Computed values

crystal; theory; result
Σ11(113) grain boundary in copper, modeled in a 3-fold cell with carbon in interstice 1 and host atoms replaced by carbon at the large-volume site and sulfur at the small-volume site; r2SCAN; "segregation energy per defect -0.75 eV; boundary energy -0.77 J/m²; excess volume 1.09 Å; specific resistance 1.048 fΩ m²"
O2 on a monolayer of Rh on Pt(111), with oxygen at 3/4 ML; r²SCAN (our DFT code, free layers: 2, k points: 12, layers: 4); "O2 dissociation barrier 0.28 eV; O2 dissociative adsorption energy -3.38 eV; work function before O2 arrives 6.54 eV"
a-Ti0.50(Si,Ge)0.50/Si0.5Ge0.5 interface with S replacing Si in the amorphous film (site 1, neighboring 3 Ge and 1 Si, wide sample 6); HSE06+SOC; "segregation energy from the bulk -2.21 eV; shift of the electron barrier -0.186 eV"
indium dopant replacing silicon at site 2 of atomic plane 2 (coordinated by 4 Si) at the interface between silicon and amorphous Ti0.33Si0.67, sample 4; HSE06+SOC; "segregation energy from the bulk -0.86 eV; shift of the electron barrier 0.290 eV"
As substituting for Ge in plane 3 of the Si0.5Ge0.5/amorphous Ni0.50(Si,Ge)0.50 interface (site 4, coordinated by 4 Si, sample 2); HSE06+SOC; "segregation energy from the bulk -0.7 eV; shift of the electron barrier -0.627 eV"
a Σ3(111) grain boundary in Rh with P for its roomy atom and P for its tight atom, in a 2-fold cell; r2SCAN; "segregation energy per defect -0.67 eV; boundary energy -1.60 J/m²; excess volume 1.74 Å; specific resistance 1.255 fΩ m²"
P-for-Si substitution in layer 1 of a-Ni0.50Si0.50/Si interface sample 2 (site 3, NN: 2 Ni + 2 Si); r2SCAN; "volume added by the dopant 0.403 Å³; energy left once the dopant is taken out 0.0013 eV; volume change left once the dopant is taken out, in size 0.033 Å³"
B hopping along Si¹⁺-Si¹⁺-O at a Si(110)/SiO2 interface, model A (entry 30: Si-Si 2.36 Å, Si-O-Si 143°) at -1.2% strain; HSE06 (CP2K, on relaxed structures, mesh: 1, relaxer: hse06); migration barrier 1.02 eV
O-covered Cu(111) under a strain of +3%; the mean of r²SCAN and BEEF-vdW; "O adsorption energy at 1/4 ML -1.69 eV; O adsorption energy from 1/4 to 1/2 ML -0.48 eV; O adsorption energy from 1/2 to 1 ML 0.92 eV; change in work function at 1/4 ML 1 eV; upright O vibration at 1/4 ML 428 cm⁻¹; energy of swapping the top two layers under oxygen 0.00 eV/atom"
Si⁰–Si²⁺–O diffusion pathway for germanium at the interface between (110) silicon and SiO2 (model A, entry 12: Si–Si = 2.35 Å, Si–O–Si = 137°); HSE06 (VASP, on relaxed structures, arrangements: 3); energy change in the hop -0.02 eV
Σ11(332) GB in Mo with interstitial C at site 3 and substitutional C and O at the expanded and compressed sites, respectively; LDA (SIESTA, on a learned potential's structure, single-ζ); specific resistance 1.506 fΩ m²
Σ27(115) copper grain boundary with one carbon atom occupying interstice 1 and another replacing the host atom at the spacious site; r²SCAN (our DFT code, on a learned potential's structure); specific resistance 0.756 fΩ m²
oxygen on a monolayer of Co on Cu on Co(0001) at +2% strain; r²SCAN (our DFT code, four layers); O adsorption energy at 1/4 ML -3.17 eV
O/Pt(1 ML)/Ir(111) (1000 L O2 dosed at 250 K); r²SCAN (VASP); "adsorption energy of the last O atoms -0.73 eV; mean O adsorption energy -0.66 eV"
oxygen on a monolayer of Cu on Ir(111); HSE06 (our DFT code); O adsorption energy from 1/2 to 1 ML 0.81 eV
S-decorated (11-23) grain boundary of Ru (interstitial site no. 2); r2SCAN; "segregation energy per defect -2.34 eV; boundary energy 0.51 J/m²; excess volume 0.610 Å; specific resistance 0.711 fΩ m²"
O hopping along O-Ge(for Si⁴⁺)-O in amorphous SiO2, model A (around 49: Si-O-Si 131° and 146°) at -2.2% strain; HSE06 (VASP, on a learned potential's structure, spin orbit: False); migration barrier 2.25 eV
Ir Σ27(115) GB (form 2) + H_Ir (tight site); r²SCAN (our DFT code, on a learned potential's structure, mesh ang: 45); "segregation energy per defect -0.65 eV; boundary energy 1.30 J/m²"
tin dopant replacing silicon at site 4 of atomic plane 3 (coordinated by 4 Si) at the interface between silicon and amorphous Ti0.50Si0.50, sample 14; r2SCAN; "volume added by the dopant 8.14 Å³; energy left once the dopant is taken out -2e-05 eV; volume change left once the dopant is taken out, in size 0.24 Å³"
H3Si–SH bond insertion by Si(NH2)(SiH3); CCSD(T) at the basis limit; "binding energy of the complex 20.73 kJ/mol; insertion barrier 18.28 kJ/mol; reaction energy -165.82 kJ/mol"
oxygen chemisorbed on a one-atom-thick iridium overlayer on platinum on the (111) face of palladium; r²SCAN (VASP); O adsorption energy at 1/4 ML -2.06 eV
phosphorus dopant replacing silicon at site 1 of atomic plane 4 (coordinated by 4 Si) at the interface between silicon and amorphous Ti0.50Si0.50, sample 3; r2SCAN; "volume added by the dopant 2.66 Å³; energy left once the dopant is taken out 0.0016 eV; volume change left once the dopant is taken out, in size 0.014 Å³"
Ru (11-21) grain boundary with S at interstitial site 1 and O at interstitial site 3; LDA (CP2K, on a learned potential's structure, grid ry: 600, mesh ang: 28, transmission mesh ang: 130); specific resistance 0.982 fΩ m²
As migrating at the Si(001)–SiO2 boundary (path Si⁰→Si³⁺→O, model A, entry #5, r(Si–Si) = 2.33 Å, θ(Si–O–Si) = 131°); r²SCAN (CP2K, relaxed, arrangements: 6, force limit: 0.015, spin orbit: False); energy change in the hop 2.75 eV
single Ga hop via Si⁰-Si²⁺-O (Si(001)/SiO2 interface, model B, entry #34, r(Si-Si) = 2.34 Å, θ(Si-O-Si) = 145°); HSE06 (VASP, on relaxed structures, arrangements: 3); formation energy relative to the atom in crystalline Si 2.35 eV
oxygen on Rh(111) at +1.5% strain; HSE06 (our DFT code, free layers: 2, k points: 24, layers: 4); "O adsorption energy at 1/4 ML -1.95 eV; change in work function at 1/4 ML 0.82 eV"
O-covered Tc(0001) under a strain of -1%; the mean of r²SCAN and BEEF-vdW; "O adsorption energy at 1/4 ML -3.54 eV; change in work function at 1/4 ML 0.37 eV; energy of swapping the top two layers under oxygen 0.00 eV/atom"
N-segregated Σ5(210) boundary in Ir (interstitial position 1); LDA (CP2K, on a learned potential's structure); specific resistance 0.996 fΩ m²
Ru (10-12) grain boundary with C at interstitial site 3 and substitutional S at the tight site; r²SCAN (our DFT code, on a learned potential's structure, mesh ang: 32); segregation energy per defect -0.92 eV
Sb diffusion step along O-Si⁴⁺-O in a-SiO2 (model A, site 53, θ(Si-O-Si) = 132°, 145°); r²SCAN (VASP, on a learned potential's structure, repeats: 2x1x1, spin orbit: False); formation energy relative to the atom in crystalline Si 1.82 eV
substitutional B on Si site 8 of plane 4, with 4 Si nearest neighbors, in wide sample 7 of an amorphous Ti0.50Si0.50 contact to Si; a tunnelling model on HSE06+SOC; log10 of the contact resistivity in Ω cm² -9.07
In_Ge at film site 17 of the a-Ti0.50(Si,Ge)0.50/Si0.5Ge0.5 contact (wide sample 3, neighbors: 5 Ti, 1 Ge, 3 Si); r2SCAN; "volume added by the dopant 6.41 Å³; energy left once the dopant is taken out 0.00073 eV; volume change left once the dopant is taken out, in size 0.14 Å³"